Calculations on Bi on Si's site in β-Si3N4 [P63/m] (net spin 0 μB at charge -1 and 1 μB at charge -2) with HSE (remark: it has rearranged away from the named sites; such values missed their lab check) yield a Franck–Condon energy E$_{FC}$ in final charge state -1, from the ground-state geometry of initial charge state -2 of 1.03 eV, a Huang-Rhys parameter for charge state -1, from the relaxed geometry of charge state -2 of 28, a 1D effective phonon energy ħΩ, charge -1, -1/-2 CCD of 31 meV, a Franck–Condon energy E$_{FC}$ in final charge state -2, from the ground-state geometry of initial charge state -1 of 0.99 eV, a Huang-Rhys parameter for charge state -2, from the relaxed geometry of charge state -1 of 32 and a 1D effective phonon energy ħΩ, charge -2, -1/-2 CCD of 26 meV. With DD-r2SCAN, we obtain for a complex of H at an interstitial site and H at an interstitial site in m-HfO$_{2}$ (net spin 0 μB at charge 0 and 1 μB at charge -1) (remark: one charge is never the lowest (negative U); such values missed their lab check) a Franck–Condon energy E$_{FC}$ in final charge state 0, from the ground-state geometry of initial charge state -1 of 1.66 eV.